Formula; Space group; System; Method; Remark; Result; observed
CoNiBr₄; -; atomically thin sheet; DFT (r2SCAN); -; E_vac − E_VBM 6.39 eV; -
Zr2N2O; P21/m; +3% biaxial strain in the (001) plane; DFT (PBE); -; atomic volume 13.4 Å^3/atom; -
Sc₂CaZrO₆; #146; -; DFT (PBE); -; average electron effective mass 2.68 m_0; -
Ni2AsBr; P-6m2; at 10 GPa; DFT (r2SCAN); doubtful: it relaxed to a cell whose proportions differ from the given one's by over 8%; "D(E) averaged from about 0.2 eV below to about 0.2 eV above EF 0.678 states/eV per atom; Fermi velocity averaged over the Fermi surface 3.401 10⁵ m/s"; -
Cr₂SbTe; #187; -; hybrid DFT (HSE06); -; maximum atom-resolved spin moment 3.762 Bohr magnetons; -
alpha-quartz SiO2; P3221; -; DFT (LDA); -; ε∞ (isotropic average) 2.497; electronic permittivity = 2.4 (α-quartz)
CoPd₄Al₂; #62; -; DFT (PBE); -; maximum atom-resolved spin moment 1.620 Bohr magnetons; -
Rb₂InGaSe₄; #121; -; HSE06@PBE; -; calculated minimum direct energy gap 2.857 eV; -